DFT results

InAl₄P₄Sb [R3m, #160], +1% isotropic strain within the (0001) plane
functional: SCAN
harmonic mean of the directional hole effective masses: 0.282 m_e

3R-copper aluminum oxide, +1% uniaxial strain parallel to [0001]
functional: r²SCAN0
calculated min. direct gap: 4.988 eV

stannite Cu₂CdSnTe₄
functional: BEEF-vdW
enthalpy of formation: -0.22 eV atom⁻¹

YZn₂SbO₆ [R3, #146]
functional: DFT (PBEsol)
compression modulus: 152 GPa

LuCuCdAs₂ [P3m1, #156]
functional: r2SCAN meta-GGA
ρ: 7.718 g/cm^3
average distance from each atom to its closest neighbor: 2.601 angstrom
unit-cell parameter a: 4.159 angstrom
c lattice constant: 7.193 angstrom
average of the 4 shortest interatomic distances from the Cd site: 2.693 angstrom

YNiSn₂ [Cmcm, #63]
functional: DFT (PBEsol)
mean atomic volume: 21.4 Å³/atom

FeCo2PdNi4 [P-4m2]
functional: r2SCAN meta-GGA
magnetic moment per atom: 1.23 μB/atom

La₄ZnNi₃O₁₀ [P1̄, #2]
functional: HSE06 hybrid DFT
mean atomic volume: 13.1 Å³/atom

Mn5Ga2Al [I4/mmm]
functional: DFT (PBEsol)
remark: not the ground state
compression modulus: 170 GPa

delafossite ScAgO2 [R-3m]
functional: DFT (PBEsol)
compression modulus: 137 GPa

Sn₂VReS₈ [Imm2, #44]
functional: DFT-LDA
remark: doubtful: it includes the strain energy of another functional's geometry
enthalpy of formation: -0.45 eV atom⁻¹

V2Mo3 [R-3m]
functional: MACE-MPA-0 (machine-learned potential)
minimum optical phonon frequency ω_min at the Γ point (imaginary modes negative): 199.1 cm-1

C₇H₈Se [P2₁, #4]
functional: r²SCAN+D3(BJ)
unit-cell parameter a: 5.521 angstrom
cell length b: 4.814 angstrom
c lattice constant: 12.87 angstrom
ρ: 1.677 g/cm^3
average distance from each atom to its closest neighbor: 1.153 angstrom
conventional unit cell angle β: 97.82 degrees

Mg₂Ni₃Si Laves phase, -2% uniaxial strain parallel to [0001]
functional: DFT (PBEsol)
density of states N(E) averaged over approximately E_F ± 0.2 eV: 0.364 states/eV per atom
strain energy: 4.101 meV/atom
applied uniaxial stress (σ > 0 for tension): -5.089 GPa

Mg₂HgMnTe₄ [P3m1, #156]
functional: SevenNet-0 (machine-learned potential)
remark: not the ground state
elastic tensor component C44: 9.41 GPa
polycrystalline Poisson's ratio ν (Hill average): 0.372
longitudinal sound speed in the polycrystalline material: 3.175 km s⁻¹
polycrystalline transverse sound velocity: 1.434 km s⁻¹
Debye temperature from elastic wave velocities: 147.8 K

V₅Rh₆Ni [Immm, #71], -3% uniaxial strain parallel to [100]
functional: PET-MAD-S 1.6 (machine-learned potential)
mean atomic volume: 13.2 Å³/atom

Rh4Ni [R-3m]
functional: r2SCAN meta-GGA
mean atomic volume: 13.2 Å³/atom

Ta₃TiMn₈Ga₄ [Pm3̄m, #221]
functional: r2SCAN meta-GGA
remark: doubtful
magnetic moment per atom: 1.23 μB/atom

HfZrTiSiSe₈ [I4̄, #82]
functional: r2SCAN meta-GGA
enthalpy of formation: -0.99 eV atom⁻¹

In₂AlTeSe₂ [Cm, #8], -3% isotropic strain within the (001) plane
functional: r²SCAN+D3(BJ)
harmonic mean of the directional hole effective masses: 0.364 m_e
strain energy: 15.97 meV/atom
avg. in-plane stress (+ = tension): -2.932 GPa

ordered WSe₁.₆Te₀.₄ [P3m1, #156]
functional: DFT-LDA
remark: doubtful: it includes the strain energy of another functional's geometry
enthalpy of formation: -0.19 eV atom⁻¹

La₃Fe₂Ge₄ [C2/m, #12], applied [100]–[010] shear of +1.2%
functional: PBEsol+DMFT
maximum dynamically screened moment of a d shell in the paramagnetic state: 0.710 μB
largest unscreened (instantaneous) d-shell local moment: 1.913 μB
m*/m_band: 1.502

W2Ta2C3 [C2/m]
functional: HSE06 hybrid DFT
density of states N(E) averaged over approximately E_F ± 0.2 eV: 0.245 states/eV per atom
isotropic shear modulus μ (Hill approximation): 178.4 GPa
VRH-averaged elastic modulus E: 453.4 GPa
polycrystalline Poisson's ratio ν (Hill average): 0.271
longitudinal sound speed in the polycrystalline material: 6.028 km s⁻¹
polycrystalline transverse sound velocity: 3.381 km s⁻¹

MgMnMo₂O₈ [P2, #3], -0.5% isotropic strain within the (010) plane
functional: mBJ
magnetic moment per atom: 0.42 μB/atom

PtFe₆Ni₇ [P4/mmm, #123]
functional: BEEF-vdW
remark: doubtful: it includes the strain energy of another functional's geometry
enthalpy of formation: -0.03 eV atom⁻¹

NaTaO₂ [P6₃/mmc, #194]
functional: mTASK
electron band mass: 1.45 m_e

HfNbSnS₆ [P3̄1c, #163]
functional: SCAN+rVV10
density of states N(E) averaged over approximately E_F ± 0.4 eV: 0.231 states/eV per atom

Zr₃Sc₃Rh₄In₆ [Amm2, #38], 8 GPa
functional: r2SCAN meta-GGA
unit-cell parameter a: 6.469 angstrom
cell length b: 12.67 angstrom
c lattice constant: 7.317 angstrom
ρ: 8.355 g/cm^3
average distance from each atom to its closest neighbor: 2.779 angstrom
minimum distance from Sc to its nearest neighbors: 2.719 angstrom

FeCoPd4 [P21/m]
functional: PET-OMat-S (machine-learned potential)
mean atomic volume: 14.2 Å³/atom

Mg₂SnZnO₄ [P2/m, #10], 8 GPa
functional: r2SCAN meta-GGA
remark: doubtful
harmonic mean of the directional hole effective masses: 0.930 m_e

Ca₂ScBiO₆ [Fm3̄m, #225]
functional: DFT-LDA
mean atomic volume: 13.3 Å³/atom

Cu₃AsTe₄ [Pm, #6]
functional: DFT (PBEsol)
mean atomic volume: 26.0 Å³/atom